We ran PBEsol+D3(BJ) on InGa3Sb2As2 (Pm) (remark: doubtful: it includes the strain energy of another functional's geometry) and found that its mixing enthalpy with respect to Pm InGa3Sb4 and Pm InGa3As4 is 21.54 meV per atom.